Calculated properties

| Formula | Symmetry | System | Theory | Wavenumber of the lowest-lying optical phonon at the Brillouin zone centre (negative if imaginary) [1/cm] |
|---|---|---|---|---|
| RbAu2PSe4 | I222, no. 23 | at 1.5 GPa | DFT-HSE06 | 15.22 |